A Ga atom (bonded to 4 O; 2.28 Å from the defect) at interstitial H (charge -1; as a hydroxyl; nearest metals Ga at 2.3 Å, Ga at 2.5 Å, Ga at 2.6 Å, Zn at 3.1 Å and Zn at 3.1 Å) in amorphous Ga-Zn oxide (Ga:Zn = 1:2) was studied in LAK on r²SCAN geometries (remark: such values missed their lab check; a learned potential made the glass; metals trap two of the electrons, and in HSE06 such forms are almost never as stable as charge +1), where its nuclear quadrupole coupling constant C_Q of ⁷¹Ga equals -13.8 MHz. O3 adsorbed on the clean Ni(111) surface (coverage 1.20 per nm², reacted: split into 3 × O (on Ni), 2 O-O bonds opened) was studied in rev-vdW-DF2 (remark: the same calculation in r2SCAN+rVV10 missed its lab check; other products may be lower), where its reaction energy for chemisorption from the gas, with reaction at the surface (negative = exothermic) equals -8.50 eV. an adsorbed Mo monomer on W(110) stretched biaxially by 3% was studied in GGA-PBEsol (remark: not checked against measurements), where its minimum activation energy for surface diffusion by hopping equals 0.861 eV. Within transition-state theory on optB88-vdW//r²SCAN+rVV10, butylamine adsorbed on methylated amorphous SiO2 with 2.8 Si-CH3/nm² and 1.4 OH/nm² (model of SiOCH) (1.45 nm² of surface per supercell) (remark: not checked against measurements; one patch of a glass that a learned potential made; the slab may have a lower form) is found to have an Arrhenius activation energy of molecular desorption at 250 °C of 1.14 eV, a log10 of the rate coefficient for molecular desorption in s⁻¹ at 150 °C of 4.3, a log10 of the rate coefficient for molecular desorption in s⁻¹ at 250 °C of 6.9, a log10 of the rate coefficient for molecular desorption in s⁻¹ at 350 °C of 8.7 and a log10 of the rate coefficient for molecular desorption in s⁻¹ at 450 °C of 9.9. Si–N bond scission by aqueous HF/HCl in the SiN_x model cluster Si(OH)3-NHSiH3 (3 extra explicit H2O, [preassociated etchant] = 1 M, associative mechanism) was studied in ωB97M-V/C-PCM//B3LYP-D4 (remark: this method missed its lab check), where its relative Gibbs energy of the pre-reactive complex (25 °C, separated reactants as zero) equals -0.5 kJ mol⁻¹, its G_rel of the Si–F bond-forming, H-transfer transition state TS1 (25 °C, zero at separated reactants) equals 16.9 kJ mol⁻¹, its ΔGIM relative to the sum of the isolated reactants (adduct intermediate, T = 25 °C) equals -23.6 kJ mol⁻¹, its G(TS2) − G(separated reactants) for the Si–N bond-breaking step at 25 °C equals -3.4 kJ mol⁻¹ and its Gibbs energy ΔG of the post-reactive complex relative to the reactants at infinite separation (25 °C) equals -87.6 kJ mol⁻¹. Within PBEsol on HSE06 geometries, C on N's site next to a vacancy of N in beta-Si3N4 in P63/m (charge -1, spin 1/2, on the N site with 3 Si at a mean 1.73 Å and the N site with 3 Si at a mean 1.74 Å, about Cs symmetry) is found to have a total carbon spin population of 0.01 electrons, a total nitrogen spin population of 0.31 electrons and a total silicon spin population of 0.69 electrons. Within rev-vdW-DF2, N on Te's site in free-standing monolayer GaTe (remark: not checked against measurements) is found to have an E_f(q = 0), N2 gas and solid Te references of 1.77 eV. Within rev-vdW-DF2, nitrogen ingress at the (0001) face of ruthenium (N coverage 5.2 nm⁻² (3 per cell), least strongly bound atom, lowest-energy subsurface site at depth ≤ 2.15 Å → lowest-energy site at depth 2.15–4.3 Å, others stay on the surface) (remark: not checked against measurements) is found to have an overall activation barrier Ea (not ZPE-corrected) of 1.73 eV, a change in the energy barrier on including zero-point energy of -0.02 eV and an attempt frequency ν0 (T = 300 °C) of 8.1e+12 s⁻¹.